Calculated properties

Crystal & Space group & Case & Method & Remark & γ$_{surf}$ [J m⁻²] \\
\hline
Mn3PdF8 & P2 & (111) surface & r2SCAN+U & may be polar & 0.6 \\
(001)-oriented tetragonal CaLuCo$_2$C$_2$ surface & P-4m2 & - & r2SCAN & - & 1.4 \\
(311)-oriented cubic LiCuBe$_4$ surface & F-43m & - & r2SCAN & - & 2.1 \\
(01-12)-oriented trigonal Th$_2$COTe surface & P3m1 & - & r2SCAN+rVV10 & - & 1.1 \\
(10-10)-oriented hexagonal ScSiCN surface & P6$_3$mc & - & r2SCAN & - & 1.8 \\
K1 O6 Os1 Sr1 Ti1 (211) surface & F-43m & - & r2SCAN+U & - & 1.2 \\
(111)-oriented monoclinic LiGaBr$_4$ surface & P2$_1$/c & - & r2SCAN+rVV10 & - & 0.2 \\
(10-14)-oriented rhombohedral LuScVFe$_3$ surface & R3m & - & r2SCAN & - & 2.0 \\